Calculated properties

We ran DFT-LDA on half-Heusler NiSiTi (under uniaxial strain of -1.2% in the [001] direction) and found that its energy relative to the unstrained cell is 1.567 meV/atom.

We ran PET-OMat-S+D3(BJ) (machine-learned potential) on CuAu-ordered InGaP2 (space group P-4m2) (+3% biaxial strain in the (001) plane) and found that its energy relative to the unstrained cell is 12.34 meV/atom and its mean in-plane stress, positive in tension is 2.829 GPa.

We ran GFN1-xTB (tight binding) on omega-phase titanium (-0.5% (0001) biaxial strain) and found that its energy relative to the unstrained cell is 0.221 meV/atom and its mean in-plane stress, positive in tension is -1.610 GPa.

We ran bond-order (force field) on wurtzite zinc telluride (under uniaxial strain of +2.4% in the [0001] direction) and found that its energy relative to the unstrained cell is 3.351 meV/atom and its uniaxial stress, positive in tension is 1.618 GPa.

We ran GGA-PBEsol on hexagonal gallium nitride (+1.6% (112̄0) biaxial strain, out-of-plane dimension fixed) and found that its energy relative to the unstrained cell is 6.814 meV/atom.

When GaAlN₂ (gallium aluminum nitride) (space group R3m) (+1% axial strain along [11̄00] at fixed cross-section) is calculated with PET-OMAD-S+D3(BJ) (machine-learned potential), the energy relative to the unstrained cell is 1.223 meV/atom and the uniaxial stress, positive in tension is 3.631 GPa.

When rhombohedral potassium niobate (space group R3m) (-2.25% (0001) biaxial strain, out-of-plane dimension fixed) is calculated with PET-MAD-S 1.6+D3(BJ) (machine-learned potential), the energy relative to the unstrained cell is 12.99 meV/atom and the mean in-plane stress, positive in tension is -7.717 GPa.

We ran GGA-PBEsol on tetragonal lithium metaborate (+1.5% (001) biaxial strain, out-of-plane dimension fixed) and found that its energy relative to the unstrained cell is 3.478 meV/atom and its mean in-plane stress, positive in tension is 5.196 GPa.

When boron nitride (space group P6̄m2) (+3% (0001) biaxial strain) is calculated with GFN1-xTB (tight binding), the energy relative to the unstrained cell is 51.20 meV/atom and the mean in-plane stress, positive in tension is 27.64 GPa.

When zinc-blende ZnS (space group F4̄3m) (under uniaxial strain of -0.75% in the [111] direction) is calculated with MACE-MPA-0 (machine-learned potential), the energy relative to the unstrained cell is 0.411 meV/atom and the uniaxial stress, positive in tension is -0.867 GPa.

When 3C-silicon carbide (space group F4̄3m) (under uniaxial strain of -1% in the [110] direction) is calculated with Vashishta (force field), the energy relative to the unstrained cell is 1.098 meV/atom and the uniaxial stress, positive in tension is -3.407 GPa.

We ran LAK on InGaAlN₃ (indium gallium aluminum nitride) (space group P3m1) (-1.6% (0001) biaxial strain) and found that its energy relative to the unstrained cell is 7.822 meV/atom and its mean in-plane stress, positive in tension is -6.084 GPa.

We ran SevenNet-l3i5 (machine-learned potential) on HfPtSi (hafnium platinum silicide) (space group F4̄3m) (-0.75% (111) biaxial strain) and found that its energy relative to the unstrained cell is 1.136 meV/atom and its mean in-plane stress, positive in tension is -1.280 GPa.

When TiCd intermetallic (space group P4/nmm) (+3% (001) biaxial strain, out-of-plane dimension fixed) is calculated with GGA-PBEsol (remark: doubtful), the energy relative to the unstrained cell is 21.27 meV/atom.

We ran WC on β-tin (+1.6% (001) biaxial strain) (remark: doubtful) and found that its energy relative to the unstrained cell is 3.956 meV/atom.

We ran PET-OMat-S (machine-learned potential) on T2-MgAl2C2 (space group P-3m1) (+2% uniaxial strain along [11-20], other dimensions held) and found that its energy relative to the unstrained cell is 4.404 meV/atom and its uniaxial stress, positive in tension is 6.034 GPa.

We ran DFT-LDA on sodium indate (space group R3̄m) (under uniaxial strain of +0.5% in the [0001] direction) and found that its energy relative to the unstrained cell is 0.132 meV/atom and its uniaxial stress, positive in tension is 0.708 GPa.

We ran PET-OMAD-S (machine-learned potential) on rock-salt BaS (space group Fm-3m) (+0.5% biaxial strain in the (001) plane) and found that its energy relative to the unstrained cell is 0.555 meV/atom and its mean in-plane stress, positive in tension is 0.545 GPa.

When zinc-blende ZnSe (space group F-43m) (+2% biaxial strain in the (111) plane) is calculated with Stillinger-Weber (force field), the energy relative to the unstrained cell is 6.614 meV/atom and the mean in-plane stress, positive in tension is 2.387 GPa.

When fcc copper (-2.4% (001) biaxial strain) is calculated with EAM (force field), the energy relative to the unstrained cell is 5.706 meV/atom and the mean in-plane stress, positive in tension is -3.457 GPa.

When InAlP₂ (indium aluminum phosphide) (space group P4̄m2) (under uniaxial strain of +0.8% in the [110] direction) is calculated with GFN1-xTB (tight binding), the energy relative to the unstrained cell is 0.265 meV/atom and the uniaxial stress, positive in tension is 0.452 GPa.

We ran rigid-ion Morse (force field) on B4 zinc oxide (-2.25% (0001) biaxial strain, out-of-plane dimension fixed) and found that its energy relative to the unstrained cell is 13.85 meV/atom and its mean in-plane stress, positive in tension is -8.956 GPa.

We ran PET-OMAD-S (machine-learned potential) on rock-salt calcium sulfide (space group Fm3̄m) (+2.4% axial strain along [001] at fixed cross-section) and found that its energy relative to the unstrained cell is 4.898 meV/atom and its uniaxial stress, positive in tension is 2.785 GPa.

When layered α-lithium aluminate (+1.12% shear, axes [0001] and [11̄00]) is calculated with rigid-ion Morse (force field), the energy relative to the unstrained cell is 0.243 meV/atom and the shear stress is 0.882 GPa.